First-principles data

Ba2MgCdZn2Se6 (C2/m) was studied in GGA-PBEsol, where its formation energy equals -1.19 eV atom⁻¹.
Y₃InN (Pm-3m) was studied in PET-OMat-S (machine-learned potential), where its formation energy equals -1.07 eV atom⁻¹.
Within DFT-LDA, Ba2TiSnO6 (Fm-3m) is found to have a formation energy of -3.11 eV atom⁻¹.
ScW₂B₆ (P6/mmm) was studied in LAK, where its formation energy equals -0.42 eV atom⁻¹.